Calculated properties

Task: estimate the r²SCAN+rVV10 result for rhombohedral caesium germanium bromide.
Answer: phonon free energy F_ph(50 K) 12 meV per atom, phonon free energy F_ph(100 K) 1 meV per atom, phonon free energy F_ph(200 K) -37 meV per atom, phonon free energy F_ph(298 K) -86 meV per atom, phonon free energy F_ph(600 K) -283 meV per atom and phonon free energy F_ph(1000 K) -604 meV per atom

Task: estimate the DFT-r2SCAN result for rhombohedral TaSc6O12 in R-3, No. 148.
Answer: phonon free energy F_ph(50 K) 64 meV per atom, phonon free energy F_ph(100 K) 62 meV per atom, phonon free energy F_ph(200 K) 54 meV per atom, phonon free energy F_ph(298 K) 38 meV per atom, phonon free energy F_ph(600 K) -47 meV per atom and phonon free energy F_ph(1000 K) -216 meV per atom

Q: What does DFT-r2SCAN give for C14 Mg2Y?
A: The phonon free energy F_ph(50 K) is 29 meV per atom, the phonon free energy F_ph(100 K) is 25 meV per atom, the phonon free energy F_ph(200 K) is 6 meV per atom, the phonon free energy F_ph(298 K) is -25 meV per atom, the phonon free energy F_ph(600 K) is -162 meV per atom and the phonon free energy F_ph(1000 K) is -403 meV per atom.

Q: What does r²SCAN+U give for monoclinic titanium(II) oxide in C2/m, No. 12?
A: The phonon free energy F_ph(50 K) is 65 meV per atom, the phonon free energy F_ph(100 K) is 64 meV per atom, the phonon free energy F_ph(200 K) is 58 meV per atom, the phonon free energy F_ph(298 K) is 44 meV per atom, the phonon free energy F_ph(600 K) is -35 meV per atom and the phonon free energy F_ph(1000 K) is -196 meV per atom.